Calculated properties

compound, case, theory, remark, result
2×1 reconstruction of the clean Si(001) surface, "reaction C2H2(g) → C2H2* (addition to dangling bonds; one C atom bonds to each site) at neighbouring atoms of two dimers in one row (bare Si and bare Si), 2.36 nm² cell", r2SCAN+rVV10, -, ZPE contribution to the adsorption energy of the precursor state before reaction 0.02 eV
fluorinated monoclinic HfO2(-111) surface at a F coverage of 18.3 nm⁻², "ligand transfer F* + HCl → Cl* + HF, which hands Cl to a top Hf atom (originally bonded to 5 F and 3 O), 1.31 nm² cell", r2SCAN+rVV10, "the starting site has a lower form; the surface is metastable, as it has a lower form", zero-point energy contribution to the adsorption energy prior to reaction 0.06 eV
"hydroxylated α-cristobalite SiO2(101) (single silanols, 4.9 OH/nm²)", "reaction O-SiH(NMe2)2* + NH2 → O-SiH(NMe2)(NMeCH2)* + NH3 (hydrogen abstraction by a radical; following O-H* + SiH(NMe2)3 → O-SiH(NMe2)2* + HNMe2; the grafted Si is bonded to one O of the surface), 1.63 nm² cell", r2SCAN+rVV10, no other adsorption site was searched, zero-point vibrational energy (ZPVE) correction to the adsorption energy prior to reaction 0.08 eV
bare α-Al2O3(0001), "reaction AlMe3 → AlMe2* + Me* (dissociative adsorption), 1.37 nm² cell", r2SCAN+rVV10, -, zero-point vibrational energy (ZPVE) correction to the adsorption energy prior to reaction 0.08 eV